{"compound": "silanol-terminated SiO2 (α-cristobalite, (101) face) with 4.9 single ≡Si–OH sites per nm²", "system": "N atom (bonded to 2 C and Ga) of intact adsorbed Ga(NMe2)3, at a coverage of 0.61/nm²", "method": "PBEsol ΔSCF on r²SCAN+rVV10 geometries", "remark": "its lab check passed, but had no case like this; at best metastable, as a reacted form is lower", "N 1s XPS peak position on a binding-energy scale zeroed at the adsorbate-free surface's vacuum level and calibrated with one measured line [eV]": 403.84}
{"compound": "(0001) face of beta-Si3N4 bearing 6.0 NH2 and 6.0 NH species per square nanometre", "system": "surface N atom (bonded to 3 Si; 2.9 Å below the surface's top heavy atom; one of 12 alike)", "method": "PBEsol ΔSCF on r²SCAN+rVV10 geometries", "remark": "its lab check passed, but had no case like this", "N 1s BE (vs. E_vac, one-point calibration to experiment) [eV]": 400.77}